Calculated properties

When the ligand transfer F* + SnCl2 → Cl* + SnFCl, which hands Cl to a top Hf atom (originally bonded to 5 F and 3 O) on surface-fluorinated monoclinic HfO<sub>2</sub>(-111) (F coverage: 18.3 atoms/nm²) (1.31 nm² cell) is calculated with RPBE//r2SCAN+rVV10 (remark: not checked against measurements; the starting site has a lower form; the surface is metastable, as it has a lower form), the ΔE<sub>ads</sub> before reaction (negative if bound) is 0.23 eV and the ΔE (separated reactants → separated products, most stable surface structure found) is 0.79 eV. When the etch step (*Ge)GeH2F + H2O(g) → *GeH + GeH2F(OH)(g) (H2O breaking the last Ge-Ge back bond) on Ge(111):H (1 H per top Ge) (1.25 nm² cell) is calculated with HSE06-D3(BJ)//r2SCAN+rVV10 with a ωB97M-V cluster correction (remark: not checked against measurements), the ΔE<sub>ads</sub> prior to reaction (< 0 when bound) is -0.33 eV, the E(separated products) − E(separated reactants) is 0.31 eV, the reaction energy from separated reactants to adsorbed products is 0.07 eV and the E<sub>des</sub> of the gaseous product is 0.24 eV. When the etch step H(g) → H (on the site's own Ge), with the surface's Ge-Si and Ge-Cl parted, and Si-Cl formed (the first reaction of H• near the Ge-Si back bond of (*Si)GeCl3; once the site has reacted with 2 Cl2) on Si0.5Ge0.5(100)-(2×1), with one Cl on each dimer atom (at a site where one Ge atom starts bonded to Cl at 2.17, Cl at 2.17, Cl at 2.17, Si at 2.52 Å, 1.22 nm² cell) is calculated with HSE06-D3(BJ)//r2SCAN+rVV10 (remark: not checked against measurements; includes the strain of a crowded layer; one random arrangement of the alloy), the ΔE<sub>ads</sub> before reaction (negative if bound) is -0.02 eV. When the etch step (*C)3CH + H(g) → (*C)2CH2 + *C• (H• breaking the C-C back bond) on H-passivated diamond(111), one H on each top C atom (0.88 nm² cell) is calculated with HSE06-D3(BJ)//r2SCAN+rVV10 with a ωB97M-V cluster correction (remark: not checked against measurements), the ΔE<sub>ads</sub> prior to reaction (< 0 when bound) is 0.07 eV and the energy change on forming the product from the separated reactants is 1.69 eV. When the reaction O-H* + InMe2Cl → O-InMeCl* + CH4 (first ligand exchange) on OH-covered bixbyite In<sub>2</sub>O<sub>3</sub>(111), bridging OH site density 3.4 per nm² (1.78 nm² cell) is calculated with r2SCAN+rVV10 (remark: not checked against measurements), the adsorption energy of the reactant before it reacts (negative values mean binding) is -2.19 eV, the energy of reaction between isolated reactants and isolated products is -2.19 eV, the reaction energy from separated reactants to adsorbed products, before desorption is -2.31 eV and the desorption energy of the volatile product is 0.12 eV. We ran rev-vdW-DF2//r2SCAN+rVV10 on the reaction Si-N-H* + TaCl5 → Si-N-TaCl4* + HCl (next cycle's ligand exchange; following N-H* + SiCl4 → N-SiCl3* + HCl and then N-SiCl3* + NH3 → N-SiCl2(NH2)* + HCl and then N-SiCl2(NH2)* + NH3 → N-SiCl(NH2)2* + HCl and then N-SiCl(NH2)2* + NH3 → N-Si(NH2)3* + HCl; the grafted Si is bonded to one NH of the surface) on β-Si<sub>3</sub>N<sub>4</sub>(0001) with respective NH<sub>2</sub> and NH surface densities of 6.0 and 6.0 nm⁻² (1.50 nm² cell) (remark: not checked against measurements) and found that its ΔE<sub>ads</sub> of the pre-reaction complex (negative when bound) is -1.68 eV, its E(separated products) − E(separated reactants) is -0.59 eV, its energy of the separated products relative to the separated reactants for the best site identified is -0.71 eV, its reaction energy from isolated reactants to adsorbed products (before desorption) is -0.93 eV and its energy of desorption of the volatile reaction product is 0.34 eV. When the etch step (*O)SiF3 + H2O(g) → *OH + SiF3(OH)(g) (H2O breaking the last Si-O back bond; once the site has reacted with 1 HF) on α-quartz SiO2(0001) with 9.7 F per nm² (1.44 nm² cell) is calculated with r2SCAN+rVV10 (remark: not checked against measurements), the ΔE<sub>ads</sub> prior to reaction (< 0 when bound) is -0.35 eV, the E(separated products) − E(separated reactants) is 0.25 eV, the reaction energy from separated reactants to adsorbed products is -0.33 eV and the E<sub>des</sub> of the gaseous product is 0.59 eV. When the reaction SiH3Cl(g) → SiH3* + Cl* (dissociative adsorption) at the two atoms of one dimer (bare Si and bare Si) on 3C-SiC(001)-2×1 with H on all other surface sites (1.52 nm² cell) is calculated with HSE06-D3(BJ)//r2SCAN+rVV10 (remark: not checked against measurements), the adsorption energy of the reactant before it reacts (negative values mean binding) is -0.83 eV and the E(product) − E(separated reactants) is -3.44 eV. We ran r2SCAN+rVV10 on the etch step (*Si)2SiCl2 + Cl(g) → (*Si)SiCl3 + *Si• (Cl• breaking the Si-Si back bond; once the site has reacted with 1 Cl2) on (111) surface of silicon with one Cl atop every top-layer Si atom (1.15 nm² cell) (remark: not checked against measurements; an adsorbed atom starts beneath the surface; includes the strain of a crowded layer; without the halogen atom's spin-orbit coupling) and found that its ΔE<sub>ads</sub> before reaction (negative if bound) is -0.40 eV. We ran HSE06-D3(BJ)//r2SCAN+rVV10 on the reaction O-AlMe(OiPr)* + H2O → O-Al(OH)(OiPr)* + CH4 (co-reactant's ligand exchange; following O-H* + AlMe2(OiPr) → O-AlMe(OiPr)* + CH4; the grafted Al is bonded to one O and one OH of the surface) on amorphous Ta<sub>2</sub>O<sub>5</sub> with 4.7 OH/nm² (1.27 nm² cell) (remark: not checked against measurements; one patch of a glass that a learned potential made) and found that its adsorption energy of the reactant before it reacts (negative values mean binding) is -0.75 eV, its energy of reaction between isolated reactants and isolated products is -1.23 eV, its ΔE<sub>rxn</sub> from the separated reactants to the separated products, at the most favourable site found is -1.32 eV, its reaction energy from separated reactants to adsorbed products, before desorption is -1.52 eV and its desorption energy of the volatile product is 0.29 eV. We ran rev-vdW-DF2//r2SCAN+rVV10 on the ligand transfer F* + GaCl3 → Cl* + GaFCl2, which hands Cl to a top Zr atom (originally bonded to 6 F) on ZrF<sub>4</sub> (β polymorph), (-111) surface (1.80 nm² cell) (remark: not checked against measurements) and found that its ΔE<sub>ads</sub> before reaction (negative if bound) is -0.79 eV, its E<sub>rxn</sub>, isolated reactants to isolated products is 0.63 eV, its reaction energy from the separated reactants to the adsorbed products, before desorption is -0.25 eV and its energy to desorb the gaseous product is 0.88 eV. We ran HSE06-D3(BJ)//r2SCAN+rVV10 on the reaction O-H* + AlMeCl2 → O-AlCl2* + CH4 (first ligand exchange) on hydroxylated α-Al<sub>2</sub>O<sub>3</sub>(0001) surface bearing 15.3 bridging OH per nm² (1.37 nm² cell) (remark: not checked against measurements) and found that its ΔE<sub>ads</sub> of the pre-reaction complex (negative when bound) is -2.58 eV, its E(separated products) − E(separated reactants) is -3.19 eV, its energy of the separated products relative to the separated reactants for the best site identified is -3.50 eV, its reaction energy from isolated reactants to adsorbed products (before desorption) is -3.44 eV and its energy of desorption of the volatile reaction product is 0.25 eV.